| crystal | space group | system | theory | result | measured |
|---|---|---|---|---|---|
| VO$_{2}$(M1) | - | - | r2SCAN+U | theoretical band-gap energy 0.5 eV | band gap 0.7 eV (monoclinic M1, approximate, insulating phase below 68 C) |
| CdWN$_{2}$ | P6$_{3}$/mmc, no. 194 | - | Boltzmann equation in r2SCAN | r2SCAN BTE coherent share of κ$_{lat}$ at 300 K 0.27 %; mean relative spectral width of the phonon modes at 300 K from Boltzmann transport theory at the r²SCAN level 0.57 % | - |
| Ca$_{6}$HfO$_{8}$ | Fm-3m, no. 225 | - | HSE06 | theoretical minimum direct band gap 5.85 eV; theoretical band-gap energy (incl. SOC) 5.80 eV | - |
| LiLa2NbO6 | P21/c | no spin | r2SCAN+U | mean atomic volume 13 Å^3/atom | - |
| NiSnCl$_{6}$ | P-31c, no. 163 | - | HSE06 | theoretical band-gap energy 4.1 eV | - |
| TaMn2Pd9 | P4/mmm | (112) surface | r2SCAN | specific surface energy 1.8 J m-2 | - |
| Dy2HfS5 | Pnma | - | r2SCAN | a-axis lattice thermal conductivity at 300 K (r2SCAN, phonon BTE) 2.61 W/m·K; κ$_{lat}$,b (300 K, BTE, r2SCAN) 3.55 W/m·K; phonon thermal conductivity along the c axis at 300 K from r2SCAN Boltzmann transport calculations 3.41 W/m·K; phonon mean free path at 50% cumulative lattice thermal conductivity at 300 K (BTE, r2SCAN) 43.8 nm; direction-averaged phonon thermal conductivity of the isotopically pure crystal at 300 K from the Boltzmann transport equation with r2SCAN 3.21 W/m·K; r2SCAN BTE 4ph share of heat-carrying phonon scattering at T = 300 K 3.4 % | - |
| Mn$_{2}$Mo$_{3}$O$_{8}$ | P6$_{3}$mc, no. 186 | - | HSE06 | theoretical minimum direct band gap 2.46 eV; theoretical band-gap energy (incl. SOC) 2.41 eV | - |
| Cu3AsTe4 | I-42m | - | r2SCAN+rVV10 | ΔH$_{f}$ 0.0 eV atom⁻¹ | - |
| Nb2Se | C2/m | - | r2SCAN | ratio of the second-largest to the largest principal plasma energy 0.89; solar absorptance of a flat surface 43 %; light transmittance τ$_{v}$ of a layer of thickness 200 nm under daylight illumination 0.00 %; −ε′/ε″ (555 nm) 0.00; spectral reflectance at 555 nm 53 %; reflectance contrast between polarisations at 555 nm 4 points | - |
| Mg$_{3}$In$_{2}$Se$_{6}$ | C2/m, no. 12 | - | r2SCAN | net spin moment 0.0 μB/atom | - |
| ordered AlSb$_{0.5}$P$_{0.5}$ | P-4m2, no. 115 | - | HSE06 | theoretical minimum direct band gap 1.24 eV; theoretical band-gap energy (incl. SOC) 1.07 eV; volumetric mass density 3.49 g/cm^3; E$_{hull}$ (compound itself excluded from the hull) 77 meV/atom | - |
| Ti$_{2}$CO | I4$_{1}$/amd, no. 141 | (0 0 1) surface plane | r2SCAN | work function 3.2 eV | - |
| Zr6ZnTe2 | P-62m | - | r2SCAN | net spin moment 0.0 μB/atom | - |
| Li$_{2}$PdH$_{2}$ | I4/mmm, no. 139 | - | r2SCAN | ΔH$_{f}$ -0.5 eV atom⁻¹ | - |
| orthorhombic BiCrO$_{3}$ | - | (1 0 1) surface plane | r2SCAN+U | specific surface energy 1.1 J m-2 | - |
| keithconnite (Pd$_{20}$Te$_{7}$) | - | (01-12) surface plane | r2SCAN | work function 4.7 eV | - |
| majindeite (Mg$_{2}$Mo$_{3}$O$_{8}$) | - | - | AMSET without the carriers' screening of phonons (r2SCAN's bands fitted to HSE06's, with spin-orbit coupling) | ratio of POP to total scattering rate for electrons in the pristine crystal at T = 900 K 93 %; thermoelectric power factor (PF) anisotropy ratio, best/worst axis, with electron doping optimised for the best axis (AMSET, T = 900 K) 9.1; n-type PF_max at 900 K (AMSET, best axis) 1.9 μW/(cm K²); electrical conductivity at an electron concentration of 10¹⁹ cm⁻³ and 900 K (AMSET) 0.00 S/cm; electron mobility at n = 10¹⁹ cm⁻³ and 900 K (AMSET) 0.0 cm² V⁻¹ s⁻¹ | - |
| rhombohedral BaTiO$_{3}$ | - | - | G0W0 from r2SCAN | G₀W₀ conduction-band complexity factor 2.6; G₀W₀ conduction-band effective mass in the light-mass direction 1.44 mₑ; G0W0 electron effective mass along the heaviest direction 2.05 mₑ; assured G₀W₀ conduction-band complexity factor 2.6; assured conduction-band density of states effective mass in the G0W0 approximation 3.44 mₑ | - |
| BaIrIn$_{2}$ | Cmcm, no. 63 | - | optB86b-vdW | ΔH$_{f}$ -0.4 eV atom⁻¹ | - |
| Ti$_{4}$MoSe$_{4}$ | I4/m, no. 87 | - | r2SCAN | modulus of rigidity (G) 57 GPa; Young's modulus (Y) 143 GPa | - |
| Gd$_{3}$CuO$_{6}$ | P-1, no. 2 | - | r2SCAN+U, with HSE06's ε∞ | static k value 18 | - |
| Mg$_{3}$NiO$_{4}$ | Pm-3m, no. 221 | - | HSE06 | theoretical band-gap energy 5.1 eV | - |
| Hf2Te | P63/mmc | - | optB86b-vdW | ΔH$_{f}$ -0.4 eV atom⁻¹ | - |
| Hf$_{2}$ZrSnN | Cmcm, no. 63 | - | the Boltzmann equation for a metal (r2SCAN, scaled by Ziman's formula, with PBEsol's spin-orbit correction) | ρ$_{ph}$(77 K) from Ziman's formula (r2SCAN, with any SOC correction) 7.55 micro-ohm cm | - |
| KScTe$_{2}$ | R-3m, no. 166 | - | r2SCAN | maximum directional lattice thermal conductivity at 300 K from the Boltzmann transport equation with r2SCAN 3.85 W/m·K | - |
| In$_{2}$Te$_{2}$Se | Cc, no. 9 | - | DD-r2SCANH with spin-orbit coupling | theoretical band-gap energy 1.7 eV | - |
| Ti$_{2}$CSe | P6$_{3}$/mmc, no. 194 | - | r2SCAN | net spin moment 0.0 μB/atom | - |
| Cu2MnS3 | Fdd2 | - | time-dependent r2SCAN | TDDFT principal electron energy-loss peak position 20.4 eV | - |
| ordered AgIn$_{0.5}$Ga$_{0.5}$Te$_{2}$ | I-4, no. 82 | (1 1 0) surface plane | r2SCAN | specific surface energy 0.3 J m-2 | - |
| ZnCo$_{2}$S$_{4}$ | Fd-3m, no. 227 | - | r2SCAN+rVV10 | net spin moment 0.0 μB/atom | - |
| cubic antiperovskite Sr$_{3}$BiN | - | - | HSE06 | mean atomic volume 28 Å^3/atom | - |